Simulation summary

r2SCAN (VASP, relaxed, spin orbit: False) gives In for Si in plane 4 (site 4, with 4 Si as neighbours) at a contact of amorphous Pt0.50Si0.50 on Si, sample 1 a segregation energy from the bulk of -0.069 eV, a shift of the electron barrier of 0.284 eV and a volume added by the dopant of 6.15 Å³.

r2SCAN (VASP, relaxed, k points: 4, spin orbit: False) predicts that Sn for Si in the film (site 8, with 8 Ti and 1 Si as neighbours) at a contact of amorphous Ti0.62Si0.38 on Si, sample 2 has a segregation energy from the bulk of 0.73 eV, a shift of the electron barrier of 0.0444 eV and a volume added by the dopant of 5.23 Å³.

PET-MAD (a learned potential, unrelaxed) predicts that B for Si in plane 2 (site 4, with 3 Ti and 3 Si as neighbours) at a contact of amorphous Ti0.50Si0.50 on Si, sample 16 has a segregation energy from the bulk of 0.187 eV.

r2SCAN (our DFT code, on VASP's structure) predicts that a-Ti0.50(Si,Ge)0.50/Si0.5Ge0.5 interface model 9 with P_Ge in plane 5 (site 3, first shell of 3 Ge and 1 Si) has a segregation energy from the bulk of -0.172 eV and a shift of the electron barrier of -0.776 eV.

HSE06 with spin–orbit coupling predicts that B for Ge in plane 2 (site 3, with 2 Ge and 2 Si as neighbours) at a contact of amorphous Ti0.62(Si,Ge)0.38 on Si0.5Ge0.5, sample 1 has a segregation energy from the bulk of 0.178 eV and a shift of the electron barrier of 0.362 eV.

HSE06 with spin–orbit coupling predicts that a-Co0.50Si0.50/Si (contact sample 3, dopant: Ga_Si, plane 3, site 4, NN: 4 Si) has a segregation energy from the bulk of -0.551 eV and a shift of the electron barrier of 0.600 eV.

PET-MAD (a learned potential, unrelaxed) predicts that substitutional Ga at the Ge site with 8 Ti and 1 Si neighbours (site 10) in the amorphous layer of the a-Ti0.62(Si,Ge)0.38/Si0.5Ge0.5 contact (sample 1) has a segregation energy from the bulk of 0.525 eV.

r2SCAN (VASP, unrelaxed, spin orbit: False) predicts that the In-doped a-Ti0.50Si0.50/Si contact (wide sample 9, dopant on Si site 1 in plane 1, coordination: 1 Ti + 4 Si) has a segregation energy from the bulk of -0.6 eV and a shift of the electron barrier of 0.098 eV.